Crystal	System	Theory	Remark	Decadic logarithm of the rate per available site in 1/s, from the gas phase over the barrier, at 1 Torr and 400 °C	Decadic logarithm of the rate per available site in 1/s, from the gas phase over the barrier, at 1 Torr and 600 °C	Decadic logarithm of the rate per available site in 1/s, from the gas phase over the barrier, at 1 Torr and 800 °C	Decadic logarithm of the rate per available site in 1/s, from the gas phase over the barrier, at 1 Torr and 1000 °C	log10 of the rate constant in s⁻¹ from the adsorbed state at 400 °C	log10 of the rate constant in s⁻¹ from the adsorbed state at 600 °C
unpassivated, adsorbate-free Si(001) surface, 2×1	reaction GeH3SiH3(g) → GeH3* + SiH3* (dissociative adsorption; the two halves go to opposite ends of two neighbouring dimers) at whichever two nearby dimer atoms give the lowest path (bare Si and bare Si), 2.36 nm² slab cell	transition-state theory on HSE06-D3(BJ)//r2SCAN+rVV10	r2SCAN+rVV10 missed its lab check on barriers; other bonds change too	4.0	3.5	3.3	3.1	8.8	9.7